First-principles data

We ran GGA-PBEsol on Mg6As2BiSb (space group No. 5) (remark: doubtful: it includes the strain energy of another functional's geometry) and found that its ΔE vs. Fmm2 order is -16.42 meV per atom.